crystal & symmetry & case & measured & functional & remark & result \\
\hline
Al4P2AsSb & Cm & - & - & PET-OMAD-S (machine-learned potential) & - & elastic-constant Debye temperature T$_D$ 384.1 K \\
monoclinic ordered Sn$_{0.25}$Ge$_{0.75}$Te & Pm, monoclinic & - & - & GGA-PBE & doubtful: the gap is so narrow that the bands may be crossed or inverted & calculated E$_g$ 0.08 eV \\
monoclinic InGa$_4$AlN$_6$ & Cm, monoclinic & (010) plane strained biaxially by +2% & - & GGA-PBE & - & V/N 12.8 Å³ per atom \\
rutile HfO2 & P42/mnm & - & - & SevenNet-l3i5 (machine-learned potential) & - & energy relative to the Pca21 phase -5.66 meV/atom \\
orthorhombic Rb$_2$Pd$_3$S$_4$ & Fddd, orthorhombic & - & - & GGA-PBE & - & electron effective mass 1.08 m0 \\
trigonal selenium & P3$_2$21, trigonal & -2.25% uniaxial strain parallel to [11-20] & unstrained Se (trigonal, P3121): hole mass = 1.4 m_e (density-of-states) & rVV10 & - & hole effective mass (harmonic mean over directions) 0.300 m0; strain energy E$_s$ 0.992 meV/atom; uniaxial tensile stress (negative in compression) -0.505 GPa \\
SSb2SeTe & - & nanosheet, strained +1.5% along both in-plane axes & - & GGA-PBE & doubtful & E$_{vac}$ − E$_{CBM}$ 4.38 eV \\
orthorhombic InTaO$_4$ (indium tantalate) & Cmmm, orthorhombic & (100) plane strained biaxially by -1% & - & PET-MAD-S 1.6 (machine-learned potential) & - & strain energy E$_s$ 3.524 meV/atom; mean in-plane normal stress in the tension-positive convention -4.761 GPa \\
monoclinic Ga$_7$BN$_8$ & Pm, monoclinic & - & - & GFN1-xTB (tight binding) & without LO-TO splitting & highest-frequency Γ mode without LO–TO splitting 703 1/cm \\
rhombohedral ordered AlP$_{0.5}$As$_{0.5}$ & R3m, rhombohedral & - & - & PBE+D3(BJ) & doubtful: it includes the strain energy of another functional's geometry & formation energy -0.49 eV/atom \\
orthorhombic NaLaZr$_2$O$_6$ & Pmma, orthorhombic & ordering with Pmma symmetry, 67% of pairs unlike & - & SevenNet-0+D3(BJ) (machine-learned potential) & - & V/N 13.7 Å³ per atom \\
cubic In$_2$AuBi & F-43m, cubic & constrained to the Li$_2$AuBi lattice & - & GGA-PBE & - & DOS within ~0.2 eV of E$_F$ 0.401 states/eV per atom \\
monoclinic PbSnSTe & Cm, monoclinic & - & - & MACE-MPA-0 (machine-learned potential) & - & formation energy -0.41 eV/atom \\
K3NaTe2O6 & P-3 & -3.6% biaxial strain in the (0001) plane, other dimensions held & - & GGA-PBEsol & - & hole effective mass (harmonic mean over directions) 2.030 m0; strain energy E$_s$ 14.27 meV/atom; mean in-plane normal stress in the tension-positive convention -3.669 GPa \\
CsF$_4$Sc & #119 & - & - & SevenNet-l3i5 (machine-learned potential) & - & G$_H$ 5.96 GPa; Young's modulus (Voigt–Reuss–Hill average) 15.50 GPa; C$_{11}$ 26.18 GPa; C$_{12}$ 9.79 GPa; C$_{13}$ 6.70 GPa; C$_{33}$ 19.98 GPa \\
monoclinic Zn$_4$HfSnO$_8$ & P2/m, monoclinic & - & - & PBE0@PBE & - & calculated minimum direct band gap 4.181 eV \\
NbSnSe$_4$ & - & free-standing 2D crystal, constrained to the NbSnS$_4$ lattice & - & GGA-PBE & - & work function 5.22 eV \\
EuZnSi & Immm & - & - & MACE-MPA-0 (machine-learned potential) & - & bulk modulus B 54 GPa \\
Al4TeSeS2 & - & isolated sheet & - & GGA-PBEsol & doubtful & electron effective mass 0.45 m0 \\
monoclinic Nb$_6$As$_5$P & C2, monoclinic & (001) plane strained biaxially by +3% & - & GGA-PBEsol & - & distance from As to its farthest first-shell neighbor 2.706 Å; strain along the (001) plane normal -1.170 % \\
trigonal ordered ZnSe$_{0.5}$Te$_{0.5}$ & P3m1, trigonal & - & - & DFT-LDA & - & electron effective mass 0.08 m0 \\
HgZn3S3Se & P3m1 & +2% uniaxial strain along [1-100] & - & HSE & - & calculated E$_g$ 1.93 eV \\
BiSbSe$_3$ & - & free-standing 2D crystal, ε$_{biax}$ = +1% in plane & - & GGA-PBE & - & strain energy E$_s$ 1.481 meV/atom; avg. in-plane σ$_{2D}$ (tension > 0) 0.815 N/m \\
rhombohedral GaFe$_3$O$_6$ & R3, rhombohedral & - & - & GGA-PBEsol & doubtful & hole effective mass (harmonic mean over directions) 1.650 m0 \\